Simulation summary

## orthorhombic GeSi5 [Pmma], -1.6% uniaxial strain along [010]
GGA-PBE results
harmonic average of the effective mass of holes over crystal directions: 0.199 m₀
total energy per atom referenced to zero strain: 2.596 meV/atom
stress along the uniaxial loading direction (positive for tension): -2.525 GPa

## rhombohedral In3Al4P3As4 [R3m]
GGA-PBEsol results
harmonic average of the effective mass of holes over crystal directions: 0.203 m₀

## CaSrO4 [I422]
r²SCAN results
harmonic average of the effective mass of holes over crystal directions: 1.191 m₀

## rhombohedral GeSi4C5 [R3m]
GFN1-xTB (tight binding) results
harmonic average of the effective mass of holes over crystal directions: 0.917 m₀

## cubic MgCdGa4O8 [F-43m], +1% uniaxial strain along [110]
GGA-PBEsol results
remark: doubtful
harmonic average of the effective mass of holes over crystal directions: 1.032 m₀

## tetragonal NaLiB2O4 [I-4], -3.6% uniaxial strain along [110], other dimensions held
PBE+D3(BJ) results
remark: doubtful: the cell isn't fully relaxed
harmonic average of the effective mass of holes over crystal directions: 3.548 m₀
total energy per atom referenced to zero strain: 8.913 meV/atom
stress along the uniaxial loading direction (positive for tension): -9.540 GPa

## CdTe2 [Pa-3]
GGA-PBEsol results
harmonic average of the effective mass of holes over crystal directions: 0.281 m₀
shear modulus (VRH average): 15.04 GPa
VRH Young's modulus: 40.70 GPa
elastic stiffness coefficient c11: 60.87 GPa
elastic stiffness coefficient c12: 38.78 GPa

## hexagonal ScGaO3 [P63/mmc]
LAK results
harmonic average of the effective mass of holes over crystal directions: 1.116 m₀

## Mg2SiSe6S, sheet
vdW-DF results
harmonic average of the effective mass of holes over crystal directions: 0.600 m₀

## orthorhombic BaCl2 [Pnma], -2.25% biaxial strain in the (100) plane, other dimensions held
rSCAN results
remark: doubtful
harmonic average of the effective mass of holes over crystal directions: 1.248 m₀

## 19H-SiC [P3m1], +2.25% biaxial strain in the (11-20) plane, other dimensions held
GGA-PBEsol results
harmonic average of the effective mass of holes over crystal directions: 0.700 m₀
total energy per atom referenced to zero strain: 18.00 meV/atom
mean in-plane stress (negative in compression): 11.94 GPa
observed: unstrained SiC (4H, P63mc): hole mass = 1 m_e (300 K)

## cubic PbTiO3
WC results
harmonic average of the effective mass of holes over crystal directions: 0.415 m₀

## orthorhombic Hf3Si3N8 [Imm2], at 4 GPa
LDA results
remark: doubtful
harmonic average of the effective mass of holes over crystal directions: 2.418 m₀

## tetragonal ScNbO4 [P-4m2], at 4 GPa
GLLB-SC results
harmonic average of the effective mass of holes over crystal directions: 1.597 m₀

## cubic K4SnS4 [P-43m], +1.5% biaxial strain in the (001) plane
RPBE results
remark: doubtful
harmonic average of the effective mass of holes over crystal directions: 6.263 m₀

## MgCr2O4 [Cmc21]
vdW-DF-C09 results
remark: doubtful
harmonic average of the effective mass of holes over crystal directions: 6.293 m₀

## rhombohedral K4ZnAs2 [R-3m]
LDA results
remark: doubtful
harmonic average of the effective mass of holes over crystal directions: 2.167 m₀

## Rb2AgInCl6 double perovskite [Fm-3m], -1% biaxial strain in the (001) plane
GGA-PBEsol results
remark: doubtful
harmonic average of the effective mass of holes over crystal directions: 0.580 m₀

## trigonal Cd6S5Se [P3m1]
GGA-PBE results
harmonic average of the effective mass of holes over crystal directions: 0.376 m₀

## tetragonal Sr3HfTiO7 [I4mm]
LDA+U results
harmonic average of the effective mass of holes over crystal directions: 1.367 m₀

## trigonal C5Si [P3m1], +0.75% biaxial strain in the (0001) plane
non-SCC DFTB+LJ (tight binding) results
harmonic average of the effective mass of holes over crystal directions: 0.517 m₀
total energy per atom referenced to zero strain: 1.514 meV/atom
mean in-plane stress (negative in compression): 4.104 GPa

## LuAlO3 [P63/mmc]
PBE+D3(BJ) results
harmonic average of the effective mass of holes over crystal directions: 1.187 m₀

## CuGaSiO4 [Cc], +1% biaxial strain in the (001) plane
r2SCAN+D4 results
remark: doubtful
harmonic average of the effective mass of holes over crystal directions: 5.317 m₀

## orthorhombic KTlAl2F8 [Cmmm], +2% biaxial strain in the (001) plane
GGA-PBEsol results
harmonic average of the effective mass of holes over crystal directions: 1.394 m₀
total energy per atom referenced to zero strain: 3.097 meV/atom
mean in-plane stress (negative in compression): 2.235 GPa

## P-AuBr
LDA results
harmonic average of the effective mass of holes over crystal directions: 0.651 m₀

## orthorhombic PbSO4 [Pmn21]
GGA-PBE results
remark: doubtful
harmonic average of the effective mass of holes over crystal directions: 0.731 m₀

## trigonal Mg3S2Te [P3m1]
LDA results
harmonic average of the effective mass of holes over crystal directions: 0.430 m₀

## trigonal GaAl2N3 [P3m1]
LDA results
harmonic average of the effective mass of holes over crystal directions: 0.712 m₀

## calcite-type SrCO3 [R-3c], -1.5% uniaxial strain along [1-100]
r²SCAN results
remark: doubtful
harmonic average of the effective mass of holes over crystal directions: 2.621 m₀

## monoclinic LuScTa2O8 [C2], -1% biaxial strain in the (001) plane
GGA-PBE results
harmonic average of the effective mass of holes over crystal directions: 2.041 m₀
total energy per atom referenced to zero strain: 1.726 meV/atom
mean in-plane stress (negative in compression): -2.398 GPa

## rock-salt PbSe [Fm-3m], +1.6% biaxial strain in the (001) plane, other dimensions held
PW91 results
harmonic average of the effective mass of holes over crystal directions: 0.141 m₀
total energy per atom referenced to zero strain: 5.902 meV/atom
mean in-plane stress (negative in compression): 1.918 GPa
observed: unstrained PbSe (Fm-3m): hole mass = 0.34 m_e (weighted average)

## PdP2 [C2/c], +1.5% biaxial strain in the (001) plane, other dimensions held
GGA-PBEsol results
harmonic average of the effective mass of holes over crystal directions: 0.814 m₀
total energy per atom referenced to zero strain: 6.871 meV/atom
mean in-plane stress (negative in compression): 4.393 GPa